Computed values

formula	symmetry	functional	result
HfRu4Zn2Ge	P4/mmm, No. 123	r2SCAN meta-GGA	unsigned quadrupole coupling constant (QCC) of Ru 23.2 MHz; highest nuclear quadrupole resonance frequency of ruthenium 6.74 MHz; electric field gradient Vzz at Ge 1.84 ×10²¹ V/m²; ηQ(Ge) 0.00; unsigned quadrupole coupling constant (QCC) of Ge 8.73 MHz; highest nuclear quadrupole resonance frequency of germanium 1.46 MHz
LaAlGe2	Cmcm, No. 63	r2SCAN meta-GGA	unsigned quadrupole coupling constant (QCC) of Al 2.86 MHz; highest nuclear quadrupole resonance frequency of aluminum 0.857 MHz
MgNiIn	P21/m	r2SCAN meta-GGA	unsigned quadrupole coupling constant (QCC) of Ni 7.31 MHz; highest nuclear quadrupole resonance frequency of nickel 3.87 MHz; electric field gradient Vzz at In -19.3 ×10²¹ V/m²; ηQ(In) 0.89; unsigned quadrupole coupling constant (QCC) of In 360 MHz; highest nuclear quadrupole resonance frequency of indium 56.0 MHz
HfMnAs2	P-6m2, No. 187	r2SCAN meta-GGA	unsigned quadrupole coupling constant (QCC) of Mn 7.07 MHz; highest nuclear quadrupole resonance frequency of manganese 2.12 MHz
Cs2PuCl6	P-3m1, No. 164	r2SCAN+U	unsigned quadrupole coupling constant (QCC) of Cl 11.3 MHz; highest nuclear quadrupole resonance frequency of chlorine 5.68 MHz
Rb2GeO2S	P-1, No. 2	r2SCAN meta-GGA	unsigned quadrupole coupling constant (QCC) of S 26.2 MHz; highest nuclear quadrupole resonance frequency of sulfur 13.2 MHz
MgRuIn4	I4/mcm, No. 140	r2SCAN meta-GGA	unsigned quadrupole coupling constant (QCC) of Ru 48.1 MHz; highest nuclear quadrupole resonance frequency of ruthenium 14.4 MHz; electric field gradient Vzz at In -15.8 ×10²¹ V/m²; ηQ(In) 0.87; unsigned quadrupole coupling constant (QCC) of In 294 MHz; highest nuclear quadrupole resonance frequency of indium 45.9 MHz
AcScZn2Al2	P-3m1, No. 164	r2SCAN meta-GGA	unsigned quadrupole coupling constant (QCC) of Al 5.91 MHz; highest nuclear quadrupole resonance frequency of aluminum 1.77 MHz